First-principles data

| compound | symmetry | case | method | result |
|---|---|---|---|---|
| K3Ta2PbO9 | P-3m1 | neutral K vacancy (site 1 of 2), 30-atom cell, from the pure elements | r2SCAN meta-GGA | defect formation energy 5.36 eV |
| Rh6B2Sn3Bi2 | P-62m | neutral Bi vacancy, 26-atom cell, from the pure elements | PET-OMat-S (machine-learned potential) | defect formation energy 1.68 eV |
| ZrRu6P4 | No. 187 | neutral ruthenium vacancy (V_Ru) (11-fold site), 33-atom cell | HSE06 hybrid DFT | density of states within about 0.4 eV of the Fermi energy 0.285 states/eV per atom |
| Pd6CuBi | P4/mmm | neutral Pd vacancy (next to 4 Cu and 8 Pd), 32-atom cell, from the pure elements | PET-MAD-S 1.6 (machine-learned potential) | defect formation energy 1.45 eV |
| SnPtS2Se2 | C2 | Sb substituting for Sn, 1 in 4 | HSE06 hybrid DFT | computed energy separation between the highest filled and lowest empty states 0.000 eV |
| TiMo2RuN4 | No. 164 | substitutional boron impurity at the nitrogen site (B_N) (next to 3 Mo and 3 Ru), 1 in 16 | SG4 | density of states within about 0.4 eV of the Fermi energy 0.577 states/eV per atom |
| V3GeO8 | No. 71 | - | DFT (PBEsol) | atomic volume 9.7 Å^3/atom |
| SrCaAuN | No. 63 | (110)-oriented surface, 10.8 Å film | PBEsol+D3(BJ) | surface energy γ 1.68 J/m2 |